Computed values

Mn$_3$LiO$_6$ (C2/m) was studied in PBEsol+U+SOC, where its magnetization M equals 1.00 μB/atom. Fe$_2$CrS$_4$ (Cm) was studied in PBEsol, where its enthalpy of formation equals -0.64 eV per atom. Within r²SCAN, Co$_3$ScZr$_2$ (Immm) (lattice fixed to that of Zr$_2$ScRh$_3$) is found to have a mean nearest-neighbour distance of 2.709 angstrom and a mean first-shell distance ⟨R⟩ for the Co site of 2.924 angstrom. Within PBEsol, Pd$_2$EuSrAs$_2$ (Imm2) is found to have a mean atomic volume of 22.1 Å³/atom. Within HSE06, LiNaAl2Se4 (I-42m) (on the lattice of LiAgAl2Se4) is found to have an electron effective mass of 0.23 m0. Within PBEsol, SnFe$_3$ (Pm$\bar{3}$n) is found to have an enthalpy of formation of 0.07 eV per atom. Within r²SCAN, rock-salt CdS (Fm-3m) (remark: doubtful: it includes the strain energy of another functional's geometry) is found to have a relative energy vs. the P3m1 polymorph of 84.52 meV/atom. MgTe (P4$_2$/mnm) (uniaxial [100] strain of +1%) was studied in RS-DDH, where its onset energy of strong light absorption (abs. coeff. 10/μm) equals 4.350 eV, its reflectance at 589 nm equals 15.26 %, its refractive index n (λ = 589 nm) equals 2.282, its extinction coefficient k at 589 nm equals 0.000, its refractive index n (λ = 193 nm) equals 2.244 and its extinction coefficient k at 193 nm equals 2.149.